Calculated properties

TiRh4Al3 in P4/mmm by PBEsol -> mean density of states in a window of roughly ±0.4 eV centred on E_F 0.557 states/eV per atom
CoPd3Ni4 in Pm, neutral Pd vacancy (next to 7 Ni and 5 Pd), 32-atom cell by PBEsol -> mean density of states in a window of roughly ±0.4 eV centred on E_F 1.371 states/eV per atom, degree of spin polarisation around E_F -63.12 %, net μ_spin per cell 21.86 Bohr magnetons, largest atomic spin magnetic moment 1.964 Bohr magnetons
La2Zn3Ge in Pmm2 by PBEsol -> mean density of states in a window of roughly ±0.4 eV centred on E_F 0.835 states/eV per atom
Ni5GeSi in P4/mmm, neutral Ge vacancy, 28-atom cell by HSEsol -> mean density of states in a window of roughly ±0.4 eV centred on E_F 0.548 states/eV per atom
La8P3Se5 in R-3m by optB88-vdW -> mean density of states in a window of roughly ±0.4 eV centred on E_F 0.455 states/eV per atom
CaAuAl in P4/nmm, Pb-on-Al substitution, 1 out of 8 by r2SCAN -> mean density of states in a window of roughly ±0.4 eV centred on E_F 0.412 states/eV per atom
ZrTiTa2Si8 in Pmm2, Nb substituting for Ta (site 2 of 2), 1 in 8 by PBEsol -> mean density of states in a window of roughly ±0.4 eV centred on E_F 0.406 states/eV per atom
LuCrO4 in I4_1/amd, neutral Cr monovacancy, 36 atoms/cell by PBEsol -> mean density of states in a window of roughly ±0.4 eV centred on E_F 0.383 states/eV per atom, net μ_spin per cell 0.018 Bohr magnetons, largest atomic spin magnetic moment 0.182 Bohr magnetons
HfPdCuGa in F-43m, Mo substituting for Hf, 1 in 8 by LDA -> mean density of states in a window of roughly ±0.4 eV centred on E_F 0.340 states/eV per atom
Ti3Cr3CN5 in P3m1, neutral N vacancy (site 4 of 5), 48-atom cell by HSE06 (remark: not the ground state) -> mean density of states in a window of roughly ±0.4 eV centred on E_F 0.164 states/eV per atom, degree of spin polarisation around E_F -15.89 %, net μ_spin per cell 33.83 Bohr magnetons, largest atomic spin magnetic moment 2.658 Bohr magnetons
BaPd2Bi3 in R-3m, neutral H interstitial, 24-atom cell by LDA -> mean density of states in a window of roughly ±0.4 eV centred on E_F 0.402 states/eV per atom
NbRu2Pt in P4/mmm, Mo-on-Nb substitution, 1 out of 8 by HSE06 -> mean density of states in a window of roughly ±0.4 eV centred on E_F 0.478 states/eV per atom
CuTi2Sb3 in P-4m2, Ge substituting for Sb (5-fold site), 1 in 12 by r2SCAN+SOC -> mean density of states in a window of roughly ±0.4 eV centred on E_F 0.654 states/eV per atom
La2AgSi in P21/m, neutral Si interstitial, 32-atom cell by r2SCAN -> mean density of states in a window of roughly ±0.4 eV centred on E_F 0.825 states/eV per atom
Ag2IrF6 in P-31m, neutral F monovacancy, 27 atoms/cell by PBEsol -> mean density of states in a window of roughly ±0.4 eV centred on E_F 0.632 states/eV per atom, degree of spin polarisation around E_F -33.14 %, net μ_spin per cell 2.001 Bohr magnetons, largest atomic spin magnetic moment 0.379 Bohr magnetons
TaV3Ga2C2 in P3m1, Fe substituting for V (site 1 of 3), 8.33% Fe by PBEsol -> mean density of states in a window of roughly ±0.4 eV centred on E_F 0.573 states/eV per atom, degree of spin polarisation around E_F -0.86 %, largest atomic spin magnetic moment 1.132 Bohr magnetons